{"formula": "Lu₅In", "sg": "P4/mmm, tetragonal", "case": "cell parameters taken from Y₅In", "xc": "vdW-DF2", "theoretical band gap [eV]": 0.00}
{"formula": "YCuZn₅", "sg": "P4/mmm, tetragonal", "xc": "vdW-DF-C09", "density of states within about 0.2 eV of the Fermi level [states/eV per atom]": 0.489}